Simulation summary

With r2SCAN+rVV10//rev-vdW-DF2, we obtain for the reaction Ru(PhEt)(chd)* → Ru(chd)* + PhEt* on Ru(10-15) precovered with 1.2 PhEt per nm² (1.69 nm² cell, PhEt: ethylbenzene, chd: 1,3-cyclohexadiene) (remark: the same calculation in rev-vdW-DF2 missed its lab check on clean surfaces' barriers; an adsorbate's ring lies on the surface, and has nearly left its metal; the saddle has no imaginary mode on a rigid slab) an energy barrier for the surface reaction from the adsorbed initial state of 0.60 eV.
With PBEsol on HSE06 geometries, we obtain for the C$_{O}$–Sc$_{Hf}$ pair in monoclinic hafnia (charge 0, spin 1/2, on the O site with 3 Hf at a mean 2.08 Å, about C1 symmetry, nucleus: Hf with 7 O at 2.03 to 2.23 Å, 3.13 Å from the atom with the most spin) a site spin magnetisation (Voronoi-cell integration) of 0.013 electrons.
Calculations on an ordered monolayer of the amine C18H39N (R-NH2 → RNH2*, R = octadecyl) on unpassivated (110) face of rutile-structured SnO$_{2}$ (4.66 molecules per nm², 2 per cell) with BEEF-vdW on rev-vdW-DF2 geometries (remark: not checked against measurements; sensitive to the slab's thickness; not every molecule is bonded to the surface) yield a reaction energy per molecule relative to the uncoated surface and gas-phase molecules (negative = favorable) of -1.94 eV.
With rev-vdW-DF2, we obtain for the reaction SiH3N(CH3)2* → SiH2N(CH3)2* + H* on Si-terminated C54-TiSi2(111) precovered with 10.3 Cl per nm² (1.36 nm² cell) (remark: this method missed its lab check on clean surfaces' barriers; the layer has a lower arrangement that the search missed; the surface itself rearranges; counts from the reactant's rearranged layer; the top may be too high, as its layer is in a higher form than the reactant's; may include a further rebuilding of the surface) a transition-state energy referenced to the vapor-phase reactant of 0.94 eV.
With rev-vdW-DF2, we obtain for Zr(CH3O)(MeCp) adsorbed on Al-terminated D023-ZrAl3(110) a d(Zr_ads–Al_surf), shortest of 2.87 Å, a d(O_ads–Al_surf), shortest of 1.88 Å, a longest Zr–C bond in the adsorbed species of 2.57 Å, a d$_{max}$(C-C) within the adsorbate of 1.50 Å, an internal Zr-O bond length of the adsorbate of 2.15 Å and an internal C-O bond length of the adsorbate of 1.43 Å.
With r2SCAN+rVV10, we obtain for the band of the bend of CH bonded to two C and Hf (mixed with the C-C stretch of CH bonded to two C and Hf; the 4th highest in wavenumber of 6 such; 4 modes per cell) at the reacting site before the step O-Hf(C5H5)2Cl* + H2O → O-Hf(C5H5)2(OH)* + HCl (earlier: HfCp2Cl2 binds at O-H and loses Cl as HCl) on α-cristobalite SiO2(101) with 4.9 single silanols per nm² (1.6 nm² cell) (remark: such values missed their lab check in r2SCAN+rVV10) a harmonic band position averaged over modes with intensities as weights of 1038 cm^-1 and a harmonic wavenumber ν̃ of the deuterated analogue (D instead of H) of 789 cm^-1.
Calculations on diffusion of H along the Cu(111)–Ti(0001) coincidence boundary (matched at 4:3 surface cells, rotated by 30°, Ti strained by -0.6% and -0.6%) with RPBE (remark: the same calculation in r2SCAN missed its lab check; an idealized interface; the defect probably lies lower away from the interface) yield a sum of migration energy along [$\bar{1}$01] and any defect formation energy of 0.35 eV, a sum of migration energy along [1$\bar{2}$1] and any defect formation energy of 0.35 eV, a change in diffusion activation energy from bulk to boundary (direction of lowest activation energy) of 0.04 eV and a difference between grain-boundary and bulk activation energies plus segregation energy (lowest-barrier direction) of -0.69 eV.
Calculations on the V$_{Ga}$–H$_{i}$ pair in wurtzite gallium nitride (space group P6$_{3}$mc, hexagonal) (net spin 1 μB at charge +1 and 2 μB at charge 0) with DD-r2SCAN (remark: the spin is unsure; may be a broken-symmetry spin state; the carrier's state changes on the way, so the curve is extrapolated; the carrier changes its orbital on the way; from an extrapolated curve; such barriers missed their lab check, and real ones can be far lower) yield a classical activation energy for electron capture at charge +1, from the CC diagram of 2.32 eV.
With r2SCAN+rVV10, we obtain for the etch step (*Si)3Si(OH) + H2O(g) + H2O(g) → (*Si)2Si(OH)2 + *SiH + H2O(g) (H2O breaking the Si-Si back bond, with a second H2O as the proton's relay) on Si(111):OH (one OH bound to each first-layer Si) (1.15 nm² cell) a ΔZPE for co-adsorption of both molecules prior to reaction of 0.25 eV and a ZPE correction to the reaction energy (separated reactants → separated products) of 0.03 eV.
With r2SCAN+rVV10, we obtain for the reaction W-O + H2O → W-OH + H-O of one molecule with one W-O bond in amorphous WO3 (at one 1.83 Å bond picked as typical, with the attacked W bonded to 6 O, and the leaving O to 2 W at an angle of 112° to the bond, in the product) (remark: a learned potential made the glass; its cells are open ones, with large voids; the attacked bond doesn't fully break) a W···O separation of the attacked centre and the leaving atom of 2.02 Å, a W–O distance (attacked atom to the molecule's O) of 1.90 Å, a distance between the attacking molecule's oxygen and the transferring hydrogen of 2.42 Å and an internuclear distance r from the migrating H to the leaving-group O of 0.98 Å.
Calculations on an extra Y atom in amorphous Cu50Ta50 (relaxed from the largest voids, mean over sites) with r²SCAN (remark: a learned potential made the glass) yield a q$_{Bader}$(Y) at the lowest-barrier saddle point of 1.37 e, an atomic volume of Y from Bader analysis, saddle point of the easiest hop of 14.2 Å³, a magnetic moment of Y at the saddle point of the lowest-barrier hop of 0 Bohr magnetons and a nearest-neighbor distance of Y at the saddle point of the lowest-barrier hop of 2.57 Å.
Calculations on F adatom on Al-terminated RuAl(100) at an F precoverage of 14.9 nm⁻² (1.07 nm² cell) with optB88-vdW//rev-vdW-DF2 (remark: the same calculation in rev-vdW-DF2 missed its lab check on clean surfaces; the surface itself rearranges; the layer rearranges into a higher form than its reference, and a lower one may exist) yield an adsorption energy E$_{ads}$ (negative = bound) of -4.84 eV and a ΔΔE_ads vs. clean surface (positive = weaker binding) of 1.13 eV.